Computed values

With DFT-HSE06, we obtain for a (100) film of Fe5Pt5Pd2 (about 12 Å thick (on the ordered crystal's own axes), with Mn for the outermost Fe) a net magnetization of 1.69 Bohr magnetons per atom.
Calculations on the (110) surface of full-Heusler GeMn2Ti (6.1 Å slab) with DFT-PBEsol (remark: doubtful) yield a net magnetization of 0.82 Bohr magnetons per atom.
With DFT-PBEsol, we obtain for the (10-10) surface of Fe3GaTa2 (P63/mmc) (4.2 Å slab) a net magnetization of 0.72 Bohr magnetons per atom.
With PBEsol+SOC, we obtain for the (001) surface of Cs2PuO2Cl4 (C2/m) (5.9 Å film) (remark: doubtful: differences from other cells or methods may come from unequal k-meshes, smearings or other settings) a net magnetization of 0.19 Bohr magnetons per atom.